At the r²SCAN+rVV10 level, Cs₃BiBr₆ (P4₂/m, No. 84) shows an E_f of -1.63 eV per atom. At the DFT-r2SCAN level, CsPbH (R-3m) shows an E_f of -0.19 eV per atom. According to DFT-r2SCAN, AcTaO₄ (C2/c, No. 15) has an E_f of -3.51 eV per atom. At the DFT-r2SCAN level, Sc2Tc3Ru (P63/mmc) shows an E_f of -0.37 eV per atom. According to r²SCAN+rVV10, RbTaOCl₄ (Pmn2₁, No. 31) has an E_f of -2.19 eV per atom. At the r²SCAN+rVV10 level, V3O6(PO4) (P-4) shows an E_f of -2.47 eV per atom. At the r²SCAN+rVV10 level, CsRbBr₄Cl₂ (Pmn2₁, No. 31) shows an E_f of -1.21 eV per atom. According to r²SCAN+rVV10, Rb₂CdGe₄ (Imm2, No. 44) has an E_f of -0.12 eV per atom. At the DFT-r2SCAN level, Sc16O21 (P-1) shows an E_f of -3.61 eV per atom. According to r²SCAN+rVV10, LuAuO₂ (R3̄m, No. 166) has an E_f of -2.44 eV per atom. Measurements on PrNi5 (P6/mmm) find a formation enthalpy of -161 kJ/mol (298 K, aluminium solution calorimetry). At the DFT-r2SCAN level, PrNi5 (P6/mmm) shows an E_f of -0.23 eV per atom. At the optB86b-vdW level, Lu2SnI2 (P-3m1) shows an E_f of -1.00 eV per atom. At the DFT-PBE level, Li₂LaAs₂ (P3̄m1, No. 164) shows an E_f of -0.90 eV per atom. According to r²SCAN+D4, ScZr₂O₅Br (P2₁/c, No. 14) has an E_f of -3.53 eV per atom. According to DFT-r2SCAN, CePtN (P4/nmm) has an E_f of -1.14 eV per atom. At the DFT-r2SCAN level, YAl₂C₂ (P6₃/mmc, No. 194) shows an E_f of -0.43 eV per atom. According to r²SCAN+rVV10, AcSbTe₃Se (P4/nmm, No. 129) has an E_f of -0.98 eV per atom. At the DFT-PBEsol level, Nb8MoC8 (P-31m) shows an E_f of -0.56 eV per atom. At the DFT-r2SCAN level, Ba2NbO2F5 (Cc) shows an E_f of -3.75 eV per atom. According to r²SCAN+rVV10, La₄Ge₃S₁₂ (R3c, No. 161) has an E_f of -1.58 eV per atom. According to r²SCAN+D4, Sc3SbO6 (P-3) has an E_f of -3.25 eV per atom. At the DFT-PBEsol level, Ge₄Ir₆As₄S₉ (Cmc2₁, No. 36) shows an E_f of -0.57 eV per atom. According to DFT-r2SCAN, RaGaSiH (P6₃mc, No. 186) has an E_f of -0.40 eV per atom. According to r²SCAN+rVV10, K₂SnGeSb₂ (R3m, No. 160) has an E_f of -0.37 eV per atom. According to rev-vdW-DF2, SrCu₂O₃ (Cmmm, No. 65) has an E_f of -1.47 eV per atom. At the r²SCAN+rVV10 level, LuSCl (Pmmn, No. 59) shows an E_f of -2.47 eV per atom. At the r²SCAN+rVV10 level, Hg2MoO4 (P2/c) shows an E_f of -1.35 eV per atom. At the DFT-r2SCAN level, ZrCuSiAs (P4/nmm, No. 129) shows an E_f of -0.68 eV per atom. According to DFT-r2SCAN, LaPd2Si2 (I4/mmm) has an E_f of -0.94 eV per atom. At the DFT-r2SCAN level, Ba2PtBi4 (Amm2) shows an E_f of -0.74 eV per atom. According to r²SCAN+rVV10, TmAgS2 (Pmma) has an E_f of -1.42 eV per atom. At the DFT-r2SCAN level, ErAlWO₆ (P312, No. 149) shows an E_f of -3.10 eV per atom.